Computed values

Within HSE06 on r²SCAN geometries, the P vacancy at the P core of the Lomer edge dislocation in InP [F-43m] (Burgers vector 1/2⟨110⟩, line along ⟨110⟩, glide plane (001), core structure: 5/7 ring, one defect per 16.7 Å of line) (remark: the same calculation in r2SCAN missed its lab check in Si; includes the potential of a charged line, which depends on the cell; the crystal between the cell's cores is strongly sheared) is found to have a binding energy to the dislocation (positive if they attract, Fermi level 0.44 eV above the valence band) of 1.24 eV and a binding energy to the dislocation (positive if they attract, Fermi level 0.91 eV above the valence band) of 1.24 eV. Sc_Si at the Si core of the basal-plane 90° Shockley partial dislocation in C1 Si1 [P63mc] (4H polytype, Burgers vector 1/3⟨1-100⟩, line along ⟨11-20⟩, glide plane (0001), core structure: glide set, with the double-period reconstruction, one defect per 12.3 Å of line) was studied in HSE06 on r²SCAN geometries (remark: the same calculation in r2SCAN missed its lab check in Si), where its binding energy to the dislocation (positive if they attract, Fermi level 0.6 eV above the valence band) equals 3.23 eV and its binding energy to the dislocation (positive if they attract, Fermi level 2.91 eV above the valence band) equals 1.49 eV. Zr substituting for Si at the 90° Shockley partial in Si [Fd-3m] (Burgers vector 1/6⟨112⟩, line along ⟨110⟩, glide plane (111), core structure: glide set, with the double-period reconstruction, one defect per 15.4 Å of line) was studied in HSE06 on r²SCAN geometries (remark: the same calculation in r2SCAN missed its lab check), where its binding energy to the dislocation (positive if they attract, charge 0) equals 1.52 eV. Li_i at the 90° As-core Shockley partial in As1 Ga1 [F-43m] (Burgers vector 1/6⟨112⟩, line along ⟨110⟩, glide plane (111), core structure: glide set, with the double-period reconstruction, one defect per 16.0 Å of line) was studied in HSE06 on r²SCAN geometries (remark: the same calculation in r2SCAN missed its lab check in Si; the core shifts or is rebuilt, so it depends on the defects' spacing; includes the potential of a charged line, which depends on the cell), where its binding energy to the dislocation (positive if they attract, Fermi level at mid-gap, charge -3 at the core and +1 in the bulk) equals 0.28 eV and its binding energy to the dislocation (positive if they attract, charge +1) equals -0.09 eV. N substituting for Ge at the Lomer dislocation in Ge [Fd-3m] (Burgers vector 1/2⟨110⟩, line along ⟨110⟩, glide plane (001), core structure: 5/7 ring, one defect per 16.1 Å of line) was studied in HSE06 on r²SCAN geometries (remark: the same calculation in r2SCAN missed its lab check in Si; an electronic state is unsure; the crystal between the cell's cores is strongly sheared), where its binding energy to the dislocation (positive if they attract, charge +1) equals 2.14 eV. Within dielectric-dependent r²SCAN hybrid on r²SCAN geometries, interstitial Ni at the threading edge (a-type) dislocation in GaN [P63mc] (Burgers vector 1/3⟨11-20⟩, line along [0001], glide plane (1-100), core structure: 8 ring, one defect per 10.4 Å of line) (remark: the same calculation in r2SCAN missed its lab check in Si; the clean core has a lower form, which was corrected for; the core shifts or is rebuilt, so it depends on the defects' spacing) is found to have a binding energy to the dislocation (positive if they attract, charge +1) of 4.64 eV.